## aqueous reaction Si(NH₂)F₂-N(SiH₃)₂ + F⁻ (Si–N cleavage, SiN_x cluster model), 3 further explicit waters, etchant at 1 mol/L, associative path
LC-ωPBE-D3(BJ)/SMD//B3LYP-D4 results
remark: this method missed its lab check; the change with temperature is unreliable; probably overstates the barrier, as another protonated group would leave first; ωB97M-V's Si-N barriers are far below those from measured etch rates
per-bond log10 TST rate (rate in s⁻¹) for 1 M etchant at T = 80 °C: 2.6

## amorphous Si3N4 with 4.3 NH2 and 4.3 NH per nm², surface Si atom (bonded to 3 N, and to O of the adsorbate; 1.9 Å below the adsorbate-free surface's top heavy atom) beside adsorbed atomic O, coverage 0.86 per nm²
r2SCAN+rVV10 results
remark: one small patch, and a learned potential made the glass; the surface is metastable, as it has a lower form; a bond of the surface opens
distance from Si to its nearest bonded N neighbour: 1.72 Å
max. Si-N bond distance: 1.76 Å
Si(surface)-O(adsorbate) bond distance: 1.67 Å

## gaseous NiOF⁻, triplet, anion of: fluorooxonickel
ωB97X-D3(BJ) results
Hirshfeld partial charge on nickel: 0.00 e
Hirshfeld partial charge on oxygen: -0.57 e
Hirshfeld partial charge on fluorine: -0.43 e
Hirshfeld spin density on Ni: 1.33
Hirshfeld spin density on O: 0.60
Hirshfeld spin density on F: 0.07

## Pd + Sn system (two neutral atoms in free space), lowest electronic state found, classical scattering by the repulsive part of the potential, by centre-of-mass energy
scalar-relativistic LDA results
remark: not checked against measurements
momentum-transport cross section for collisions at 100 eV: 5.26 Å²
momentum-transport cross section for collisions at 300 eV: 3.44 Å²
momentum-transport cross section for collisions at 1000 eV: 1.93 Å²
momentum-transport cross section for collisions at 3000 eV: 1.06 Å²

## elementary step CHCHC* + * → CHC* + CH* on Mo(110)
rev-vdW-DF2 results
remark: this method missed its lab check
energy barrier for the surface reaction from the adsorbed initial state: 0.38 eV

## an adlayer of NH2 on Sc/Si-terminated ScSi(010) (axes c < a < b), 1.16 nm² cell
r2SCAN+rVV10//rev-vdW-DF2 results
remark: not checked against measurements
mean reaction energy per adsorbate for forming the adlayer from NH₃(g) and H₂(g), at 0.9 nm⁻²: -1.45 eV
mean reaction energy per adsorbate for forming the adlayer from NH₃(g) and H₂(g), at 3.4 nm⁻²: -1.45 eV
mean reaction energy per adsorbate for forming the adlayer from NH₃(g) and H₂(g), at 5.2 nm⁻²: -1.27 eV
mean reaction energy per adsorbate for forming the adlayer from NH₃(g) and H₂(g), at 6.9 nm⁻²: -1.17 eV

## alpha-Al₂O₃, pair made of F on the O site and F on the O site, charge -2, atom: F with 3 Al at 1.78 to 2.16 Å, 1 F at 2.13 Å and 1 O at 2.27 Å, part of the defect
PBEsol ΔSCF on r2SCAN geometries results
remark: such values missed their lab check, which had only other elements
F 1s XPS chemical shift vs. F on the O site (q = +1): -3.38 eV

## low-density amorphous InGaZnO₄ (4.75 g/cm³), In atom (bonded to 5 O and 1 H; to 6 O without the defect; 1.91 Å from the defect) at an O vacancy holding one H (charge +1; as H on metal; the missing O was bonded to 1 In and 3 Zn; nearest metals Zn at 1.9 Å, In at 1.9 Å, Zn at 2.0 Å, Zn at 3.1 Å and Zn at 3.2 Å)
HSE06 on r2SCAN geometries results
remark: such values missed their lab check, which had only other elements; a learned potential made the glass
C_Q (e²qQ/h) of ¹¹⁵In: -131 MHz

## reaction cyclo[CH(SiH3)CHCHCHCH]* → cyclo[CH(SiH2)CHCHCHCH]* + H* on Si-terminated hexagonal MoSi2(10-11)
RPBE//rev-vdW-DF2 results
remark: the saddle is mainly another motion than the bond's breaking
energy barrier for the surface reaction from the adsorbed initial state: 0.89 eV
energy of the activated complex relative to the reactant in the gas phase: 0.68 eV

## gaseous TeO2(OH), name: hydroxodioxotellurium
PBE0-D3(BJ)//ωB97X-D3(BJ) results
remark: not checked against measurements
vertical ionization energy: 10.51 eV
IE_ad (rearranged cation structure): 9.35 eV
vertical electron affinity EA_v: 3.45 eV
adiabatic electron affinity EA_ad: 3.85 eV
VDE of the anion: 3.97 eV

## gaseous CoF(NH2), name: amidofluorocobalt
ωB97X-D3(BJ) results
energy of zero-point vibrations: 0.716 eV
lowest vibrational frequency in the harmonic approximation: 136 cm⁻¹
highest harmonic frequency: 3668 cm⁻¹

## free-standing fluorite-type CeO₂ (Fm-3m) nanosheet with (110) faces and 8 cation layers, with 6 H2O taken up on each face per 42 Å² cell
r2SCAN+rVV10 results
remark: not checked against measurements
average bond length d_avg in cation layer 1 from the surface (mean of both sides of the slab): 2.342 Å
average bond length d_avg in cation layer 2 from the surface (mean of both sides of the slab): 2.345 Å
average bond length d_avg in cation layer 3 from the surface (mean of both sides of the slab): 2.351 Å
average bond length d_avg in cation layer 4 from the surface (mean of both sides of the slab): 2.350 Å

## inward diffusion of F at the Al-terminated γ-TiAl(110) surface, indices of the four-atom cell, 1.5 F atoms/nm², from its most stable site up to 2.15 Å deep to that 2.15 to 5 Å deep
r2SCAN+rVV10 on rescaled rev-vdW-DF2 geometries results
remark: not checked against measurements; the slab may have a lower magnetic state
overall energy barrier without zero-point correction: 0.72 eV

## In-substituted wurtzite Al₀.₇₅Sc₀.₂₅N (16.7% cation-site substitution), stress-free, one quasi-random Al28Sc12In8N48 cell, uniform polarization reversal through the layered hexagonal structure
LDA results
remark: the same calculation in r2SCAN+rVV10 missed its lab check; real films switch at far lower fields
homogeneous-switching coercive field from the path's steepest slope, forward: 17.5 MV/cm
intrinsic coercive field from the maximum slope of the switching path, backward: 18.1 MV/cm

## tetragonal (P42/nmc) Hf0.5Zr0.5O2 with Ge on 6.25% of the cation sites, clamped to the polar phase's (111) plane at +1% biaxial strain, in its own lowest orientation, one quasi-random Hf15Zr15Ge2O64 cell
LDA results
remark: the same calculation in r2SCAN+rVV10 missed its lab check; the tetragonal cell is distorted, and is tetragonal only on average
energy relative to the polar orthorhombic Pca2_1 film: -2.0 meV per formula unit

## amorphous 2:1:1 indium-gallium-zinc oxide, In atom (bonded to 5 O at 2.09 to 2.28 Å), defect-free, quenched sample 4
r2SCAN with semicore states results
remark: such values missed their lab check, which had only other elements; a learned potential made the glass
C_Q (e²qQ/h) of ¹¹⁵In: 238 MHz

## Na + W system (two neutral atoms in free space), lowest electronic state found, spin-unrestricted
scalar-relativistic r2SCAN results
net number of unpaired spins at a separation of 2 Å: 5
net number of unpaired spins at a separation of 2.2 Å: 5
net number of unpaired spins at a separation of 2.4 Å: 5
net number of unpaired spins at a separation of 2.6 Å: 5

## amorphous HfO₂ with 6.7 OH per 100 Å² of surface, reaction OH* + BuCCH → C6H9* + H2O (BuCCH = 1-hexyne), 1.19 nm² cell
optB88-vdW//r2SCAN+rVV10 results
remark: not checked against measurements; one patch of a glass that a learned potential made
ΔE_rxn (separated reactants → adsorbed products): -0.32 eV
reaction energy from the separated reactants to the separated products: 0.56 eV
by-product desorption energy: 0.88 eV

## compacted amorphous SiO₂, reaction Si-O + HF → Si-F + H-O of one molecule with one Si-O bond, at one 1.64 Å bond picked for a low product, with the attacked Si bonded to 4 O, and the leaving O to 2 Si at an angle of 123° to the bond
transition-state theory on r2SCAN+rVV10 results
remark: not checked against measurements; the glass is a bond-switching model; a higher saddle may lie on the way; no tunnelling or back reaction
log10 of the pre-exponential factor in s⁻¹ at 25 °C, including the zero-point contribution: 14.2
log10 rate coefficient (s⁻¹, molecule already at the bond, 400 °C): 9.6
log10 of the rate in s⁻¹, normalized per bond, at the equilibrium gas loading for 1 bar and 400 °C: 1.6
log10 of the pre-exponential factor in s⁻¹ at 400 °C, including the zero-point contribution: 13.3
log10 rate coefficient (s⁻¹, molecule already at the bond, 900 °C): 10.9
log10 of the rate in s⁻¹, normalized per bond, at the equilibrium gas loading for 1 bar and 900 °C: 3.3

## slab model of the monoclinic ZrO₂ (001) surface (P21/c, free-standing, 5 cation layers), bare
r2SCAN+rVV10 results
remark: not checked against measurements
CN_eff (cation layer 1 from the surface, two-face average): 4.8
CN_eff (cation layer 2 from the surface, two-face average): 6.2
CN_eff (cation layer 3 from the surface, two-face average): 6.4

## layered hexagonal (held flat) AlN with In on 8.33% of the cation sites, clamped to the wurtzite phase's (0001) plane at 0% biaxial strain, one quasi-random Al44In4N48 cell
PBEsol results
remark: not checked against measurements
relative energy with respect to the wurtzite film: 436.6 meV per formula unit

## bare TiN(100) surface, C atom (in C4F5; bonded to 2 C and F) of reacted hexafluorobutadiene (split into C4F5 (on Ti) and F (on Ti)), coverage 0.86 per nm²
RPBE ΔSCF on r2SCAN+rVV10 geometries results
remark: its lab check passed, but had no case like this; other products may be lower
C 1s core-electron binding energy (CEBE) from EF on a scale anchored to one measured line: 287.15 eV

## YF₃(010) facet, ligand transfer F* + Hhfac → hfac* + HF, which hands hfac to a top Y atom (originally bonded to 8 F), 1.66 nm² cell
HSE06-D3(BJ)//r2SCAN+rVV10 results
remark: r2SCAN+rVV10 missed its lab check on barriers; the product has a lower form
max_(i<j) (Ej − Ei) along the reaction path, including desorption: 1.18 eV

## rock-salt LuS (Fm-3m), averaged over orientations, single crystal with fully diffuse surfaces
PBEsol + a Boltzmann size-effect model results
remark: not checked against measurements; its bulk resistivity comes from a calculation that missed its lab check
ρ_film (5 nm, 295 K): 28.2 μΩ-cm
ρ_film (10 nm, 295 K): 23.4 μΩ-cm
ρ_film (20 nm, 295 K): 21.1 μΩ-cm
ρ_film (50 nm, 295 K): 19.9 μΩ-cm